Simulation summary

formula & space group & case & method & length of the most stretched Hf–O bond at 0% biaxial strain [Å] & length of the most stretched Hf–O bond at 0.8% biaxial strain [Å] & length of the most stretched Hf–O bond at 2% biaxial strain [Å] & length of the most stretched Hf–O bond at 3% biaxial strain [Å] & length of the most stretched Hf–O bond at 4% biaxial strain [Å] & length of the most stretched Hf–O bond at 4.8% biaxial strain [Å] \\
\hline
HfO2 & P21/c & baddeleyite structure, axes a < b < c, β = 100°, in biaxial tension in (100), equal strains in the plane, free along its normal & DFT (r2SCAN) & 2.231 & 2.255 & 2.294 & 2.337 & 2.399 & 2.478 \\